Computed values

Task: estimate the r²SCAN+U+rVV10 result for NaTlMnCl4 in P21/m.
Answer: average spin moment m<sub>s</sub> per Mn site including the moments it induces 5 μ_B

Task: estimate the r2SCAN result for Y<sub>2</sub>Ni<sub>3</sub>Si<sub>2</sub> in C2/m.
Answer: interband contribution to ε<sub>2</sub> at 0.5 eV 58, interband contribution to ε<sub>2</sub> at 0.75 eV 37, interband contribution to ε<sub>2</sub> at 1 eV 21, interband contribution to ε<sub>2</sub> at 1.25 eV 19, interband contribution to ε<sub>2</sub> at 1.5 eV 22 and interband contribution to ε<sub>2</sub> at 2 eV 16

Task: estimate the r²SCAN+U result for BaMn<sub>2</sub>O<sub>3</sub> in Immm.
Answer: energy separation to the next valence band of the same spin 0.29 eV

Task: estimate the r2SCAN result for SrCu2F11 in I4/mcm.
Answer: Cu 3d orbital occupancy per atom 8.6, occupied Cu 3d band center relative to the valence band maximum -3.26 eV, F 2p orbital occupancy per atom 5.5 and occupied F 2p band center relative to the valence band maximum -1.62 eV

Task: estimate the r²SCAN+rVV10 result for RbIn2PuI6 in R3.
Answer: effective hole mass parallel to the ab plane 0.81 mₑ and hole mass parallel to the c-axis 1.2 mₑ

Task: estimate the r²SCAN+rVV10 result for ordered CsTe<sub>0.5</sub>S<sub>1.5</sub> in P2<sub>1</sub>/c.
Answer: calculated energy gap 2.7 eV

Q: What does r2SCAN give for Ba<sub>2</sub>Pt<sub>3</sub>AuGa<sub>4</sub> in P-4m2?
A: The minimum Pt–Ga interatomic distance is 2.60 Å, the minimum Au–Ga interatomic distance is 2.61 Å and the minimum Ba–Pt interatomic distance is 3.43 Å.

Q: What does r2SCAN give for Mg2Pd5GeSi2 in P4/mbm?
A: The volume-normalized absorption cross section of a small nanosphere in water (400–700 nm) is 25 μm²/μm³ and the volume-normalized absorption cross section of a small nanosphere in water (700–1350 nm) is 4.2 μm²/μm³.

Q: What does r2SCAN give for Nb2Ni3Pt3 in R32?
A: The magnetic moment per atom is 0.0 μB per atom.

Task: estimate the r2SCAN result for FeNi<sub>2</sub>PdPt in P2<sub>1</sub>/m.
Answer: total DOS at the Fermi energy calculated with SOC 0.88 per eV per atom

Task: estimate the r2SCAN result for La<sub>2</sub>Co<sub>3</sub>NiAs<sub>4</sub> in P-4m2.
Answer: absolute value of the nuclear quadrupole coupling constant of nickel 11.7 MHz and frequency of the uppermost Ni NQR line 5.83 MHz

Task: estimate the r2SCAN result for Sc<sub>4</sub>SnC<sub>2</sub>Te in P-6m2.
Answer: width of the hyperbolic frequency range 0.36 eV and average interband ε₂ between 800 and 2500 nm 16